[r2SCAN+D3(BJ)] Ga2S2Te (R-3m), -1% (0001) biaxial strain: D(E) averaged from about 0.2 eV below to about 0.2 eV above EF = 0.216 states/eV per atom, E(ε) − E(0) = 2.290 meV atom⁻¹, average in-plane stress (tensile positive) = -1.685 GPa
[r2SCAN+rVV10] NiPtCo2 (P4/mmm), -2.4% (001) biaxial strain: D(E) averaged from about 0.2 eV below to about 0.2 eV above EF = 0.700 states/eV per atom, mean Fermi speed = 4.265 10⁵ m/s, DOS spin polarization near EF = -54.75 %, highest spin moment of any atom = 2.001 μB
[r2SCAN+rVV10] Ni2IrCo3 (P2/m): D(E) averaged from about 0.2 eV below to about 0.2 eV above EF = 0.992 states/eV per atom, DOS spin polarization near EF = -56.28 %, highest spin moment of any atom = 2.004 μB
[DFT-PBEsol] Ti2ZrC3 (Immm), +2.4% shear, axes [100] and [001]: D(E) averaged from about 0.2 eV below to about 0.2 eV above EF = 0.153 states/eV per atom, E(ε) − E(0) = 3.947 meV atom⁻¹, shear stress τ = 4.846 GPa
[mBEEF] Al5Rh2Ti (Cm), under uniaxial strain of +1.6% in the [001] direction: D(E) averaged from about 0.2 eV below to about 0.2 eV above EF = 0.485 states/eV per atom
[DFT-PBEsol] Ni2CoMoSi5 (Imm2): D(E) averaged from about 0.2 eV below to about 0.2 eV above EF = 0.555 states/eV per atom
[DFT-PBEsol] Co5Si3 (Cmmm): D(E) averaged from about 0.2 eV below to about 0.2 eV above EF = 0.565 states/eV per atom, DOS spin polarization near EF = 2.64 %, highest spin moment of any atom = 0.369 μB, magnetocrystalline anisotropy K per atom (K > 0 for an easy axis) = 0.015 meV atom⁻¹, magnetocrystalline anisotropy energy density (positive for an easy axis) = 0.231 MJ/m³, orbital contribution to the magnetic moment of the most magnetic element = 0.008 μB
[DFT (LDA)] CrV6Ge (Pm-3), under uniaxial strain of +2.4% in the [001] direction: D(E) averaged from about 0.2 eV below to about 0.2 eV above EF = 0.901 states/eV per atom
[DFT (LDA)] Al6Sr (P4/mmm), in the unit cell of SrGa6: D(E) averaged from about 0.2 eV below to about 0.2 eV above EF = 0.338 states/eV per atom
[MS2] GaZr4SiC2 (P-6m2): D(E) averaged from about 0.2 eV below to about 0.2 eV above EF = 0.347 states/eV per atom
[DFT-PBEsol] Al4NiRu3 (Cmmm), +1.6% strain along the [001] axis, no transverse cell relaxation: D(E) averaged from about 0.2 eV below to about 0.2 eV above EF = 0.539 states/eV per atom, E(ε) − E(0) = 3.079 meV atom⁻¹, uniaxial tensile stress (negative in compression) = 4.896 GPa
[DFT-PBEsol] WNbCN (P3m1), pressurized to 9 GPa: D(E) averaged from about 0.2 eV below to about 0.2 eV above EF = 0.447 states/eV per atom